First-principles data

Na6SiTe (P-6m2)
functional: DFT (PBE)
density: 2.081 g/cm^3
⟨dNN⟩: 2.953 Å
a-axis length: 5.312 Å
c-axis lattice parameter: 9.588 Å
⟨dNN⟩ (Si site, 2-fold coordination): 2.886 Å

Pb3HfZr2S9 (P3m1)
functional: MACE-MPA-0 (machine-learned potential)
ΔHf: -1.01 eV per atom

HfZrTi2Se8 (P3m1), under biaxial strain of +1% in the (0001) plane
functional: r2SCAN+D3(BJ)
volume per atom: 23.9 Å³ per atom

Ga (I-43d), -3% uniaxial strain along [110]
functional: PET-OMat-S (machine-learned potential)
energy relative to the unstrained structure: -4.444 meV atom⁻¹
stress along the uniaxial loading direction (positive for tension): -0.521 GPa

WNbS3Se, two-dimensional structure, +1.5% in-plane uniaxial strain perpendicular to the shortest lattice vector, other dimensions fixed
functional: DFT (r2SCAN)
remark: doubtful
vacuum work function: 6.01 eV

Mg2CdIn2SiO8 (Cm), +1.6% biaxial strain in the (001) plane
functional: rSCAN
volume per atom: 12.1 Å³ per atom

CSi5 (P3m1)
functional: DFT (r2SCAN)
ΔHf: 0.26 eV per atom

InHgAsS3 (Cc), under biaxial strain of -0.75% in the (001) plane
functional: DFT (PBE)
a-axis length: 7.003 Å
lattice constant b: 11.64 Å
c-axis lattice parameter: 8.289 Å
density: 5.091 g/cm^3
⟨dNN⟩: 2.427 Å
distance from arsenic to the closest atom in its first coordination shell: 2.269 Å

tetragonal CsPbI3, under biaxial strain of +2% in the (001) plane
functional: PBE0@PBE
computed Eg (direct): 2.937 eV

Mo2S3Se (Cm)
functional: rev-vdW-DF2
remark: doubtful: it includes the strain energy of another functional's geometry
ΔHf: -0.93 eV per atom

PbHgTe2 (P3m1)
functional: rVV10
remark: doubtful: the gap is so narrow that the bands may be inverted
hole conductivity effective mass (directional harmonic mean): 0.431 m₀

CuAu-type Ga0.5In0.5As, under biaxial strain of -1% in the (001) plane
functional: DFT (LDA)
lowest Γ-point phonon frequency excluding acoustic modes (imaginary reported as negative): 54.89 cm⁻¹

InGaAlN3 (P3m1), under biaxial strain of +1.5% in the (0001) plane
functional: DFT (PBEsol)
strain perpendicular to the (0001) plane: -0.887 %

ordered Hf0.4Zr0.6Se2 (I4/mmm)
functional: LAK
remark: doubtful
D(E) averaged from about 0.4 eV below to about 0.4 eV above EF: 0.256 states/eV per atom

CdHg4STe4 (Imm2)
functional: DFT (PBE)
density: 7.049 g/cm^3
⟨dNN⟩: 2.762 Å
a-axis length: 4.598 Å
lattice constant b: 23.02 Å
c-axis lattice parameter: 6.486 Å
⟨dNN⟩ (Hg site, 4-fold coordination): 2.835 Å

Y2ScInN4 (C2/m)
functional: hybrid DFT (HSE06)
computed energy band gap: 2.00 eV